DFT results

AlZn2SbO6 [No. 146], constrained to the ScZn2SbO6 lattice by DFT (PBEsol) → calculated smallest direct gap 1.322 eV
NaSrSb [P63/mmc], -0.5% uniaxial strain along [1-100] by hybrid DFT (HSE06) → calculated smallest direct gap 0.269 eV, strain energy Es 0.040 meV/atom, applied uniaxial stress (σ > 0 for tension) -0.064 GPa